gaseous GeH3(hmds), name: (bis(trimethylsilyl)amino)germane by ωB97M-V//ωB97X-D3(BJ) (remark: the ion is at best metastable) => Ge 4p component of the MO hosting the attached electron after geometry relaxation of the anion 40 %, Ge 4s component of the MO hosting the attached electron after geometry relaxation of the anion 16 %, H 1s component of the MO hosting the attached electron after geometry relaxation of the anion 16 %, N 2p component of the MO hosting the attached electron after geometry relaxation of the anion 15 %, root-mean-square (RMS) radius of the orbital occupied by the extra electron in the geometry-optimized anion 2.2 Å